First-principles data

Formula	Space group	Case	Functional	Remark	Result
gaseous AlMe2(NEt2)	-	name: (diethylamido)dimethylaluminium	ωB97M-V without VV10//ωB97X-D3(BJ)	-	permanent dipole moment (PDM) 0.34 D
hafnium zirconium oxide (HfZrO<sub>4</sub>)	Pc	Va<sub>Zr</sub>, spin state with total moment 1 μB for defect charge -1 and 0 μB for defect charge -2	r2SCAN + one-dimensional multiphonon theory with HSE06 coupling	such values missed their lab check badly, and real capture can be far faster	direct multiphonon electron capture cross-section at 300 K, charge state -1 4.1e-24 cm²